Simulation summary

Calculations on the transition state for inward diffusion of C at CoAl(110) with mixed Al/Co termination (between the most stable adsorbed and absorbed (≤ 2.15 Å deep) states of C, at 1.5 atoms/nm²) with rev-vdW-DF2 yield a C vibrational frequency (lower of two transverse modes, frozen lattice) of 640 cm^-1 and a C vibrational frequency (higher of two transverse modes, frozen lattice) of 798 cm^-1.
Calculations on the gas-phase dissociative ionization e⁻ + HfCp(OMe) → HfCp + OCH3⁺ (rearranged) + 2 e⁻ with r2SCAN-D4//ωB97X-D3(BJ) (remark: not checked against measurements) yield a thermodynamic threshold energy at 0 K of 12.59 eV.
With r2SCAN, we obtain for rock salt-type ZnO:Mg (16.7% of cations) (unstressed, disorder represented by a single Zn$_{40}$Mg$_8$O$_{48}$ quasirandom cell) (remark: the same calculation in r2SCAN+rVV10 missed its lab check) an energy referenced to the wurtzite polymorph of 136.3 meV per formula unit.
With RPBE//rev-vdW-DF2, we obtain for the reaction CH3C(CH)NC* → CH3CCH* + CN* on Ni/Si-terminated NiSi(111) (remark: not checked against measurements; the surface itself rearranges) a ΔE of reaction with adsorbates at infinite separation of -0.88 eV.
Calculations on a Ga atom (bonded to 5 O at 1.84 to 2.02 Å) in non-crystalline Ga$_2$O$_3$ (quenched sample no. 1, free of defects) with HSE06 on r2SCAN geometries (remark: such values missed their lab check; a learned potential made the glass) yield a ⁷¹Ga NMR quadrupolar coupling parameter C_Q of -20.9 MHz.
Calculations on the gas-phase reaction BiH2Me → BiH2 + Me with ωB97M(2)//PBE0-D3(BJ) (remark: not checked against measurements) yield a DH_298 (bond dissociation enthalpy) of 208.4 kJ mol⁻¹.
Calculations on the reaction Mo(CO)6 → Mo(CO)5* + CO at a full inhibitor layer of 1,2,4-triazole (bound by triazole + OH* → C2H2N3* + H2O; 3.4 per nm²), less one molecule per cell, on amorphous SiO2 with 4.1 OH per nm² (1.45 nm² cell, gas at 10 Pa) with transition-state theory on r2SCAN+rVV10 (remark: not checked against measurements; one patch of a glass that a learned potential made; the slab has a lower form; with estimated vibrations) yield a lg(r$_{net}$ / s⁻¹) per site, competing pathways excluded, T = 150 °C of -14.1, a lg(r$_{net}$ / s⁻¹) per site, competing pathways excluded, T = 250 °C of -11.5 and a lg(r$_{net}$ / s⁻¹) per site, competing pathways excluded, T = 350 °C of -9.7.
With RPBE//rev-vdW-DF2, we obtain for H$_2$O adsorbed on the Mo(321) surface (remark: the same calculation in rev-vdW-DF2 missed its lab check on binding energies) a harmonic Gibbs free energy of adsorption at 10 Pa and 200 °C of 0.62 eV, a harmonic Gibbs free energy of adsorption at 10 Pa and 300 °C of 0.83 eV and a harmonic Gibbs free energy of adsorption at 10 Pa and 400 °C of 1.04 eV.
With r2SCAN+rVV10, we obtain for Ba-substituted polar orthorhombic HfO$_2$ with Ba on 3.12% of cation sites and 1.56% of the O sites vacant to compensate it ((111)-oriented film at -3% biaxial strain, single Hf$_{31}$BaO$_{63}$ special quasirandom structure) a Bader charge of Ba (average) of 1.51 e, a Bader charge of Hf (average) of 2.72 e and a Bader charge of O (average) of -1.36 e.
With ωB97M-V//ωB97X-D3(BJ), we obtain for the gas-phase dissociation GeMe3(OPh)⁺ → GeMe3 + OPh⁺ (remark: not checked against measurements) a ΔE of dissociation at 0 K of 4.43 eV.
With r2SCAN + T-matrix and Boltzmann transport, we obtain for Ca on Zn's site in ZnInGaO4 (R3m) (ordered model, neutral, 1e20 defects/cm³, averaged over directions) (remark: this method missed its lab check; the real, disordered material conducts heat much less well) a k$_L$ (T = 300 K, boundary scattering length 20 nm) of 5.38 W/m·K, a k$_L$ (T = 300 K, boundary scattering length 100 nm) of 9.39 W/m·K and a k$_L$ (T = 300 K, boundary scattering length 1000 nm) of 15.7 W/m·K.
Calculations on electron ionization of gaseous RuBr with loss of a neutral bromine atom to leave Ru⁺ + 2e⁻ with ωB97M-V//ωB97X-D3(BJ) (remark: not checked against measurements; includes a large, rough spin-orbit shift; an atom's spin-orbit lowering may be too small) yield a thermodynamic threshold energy at 0 K of 10.27 eV.